## Na3Np2TcN6 [C2/m]
r2SCAN results
conduction-band effective mass: 0.31 mₑ

## trigonal YFeSbO6 [P312, trigonal]
r2SCAN+U results
magnitude of the Fe spin magnetic moment with spin-orbit coupling: 3.38 μ_B
total spin magnetic moment with spin-orbit coupling: 4.00 μB per formula unit

## tetragonal La2Au4AlGe3 (lanthanum gold aluminum germanide) [P-4m2, tetragonal]
r2SCAN results
optical reflectivity R at 450 nm: 51 %
optical reflectivity R at 550 nm: 54 %
optical reflectivity R at 633 nm: 52 %
optical reflectivity R at 650 nm: 52 %

## monoclinic PbBiS2Br [P2_1/m, monoclinic]
r2SCAN+rVV10 results
density of states effective mass of holes: 2.6 mₑ
Nv at 300 K: 1e+20 cm⁻³
VB1–VB2 splitting: 0.00 eV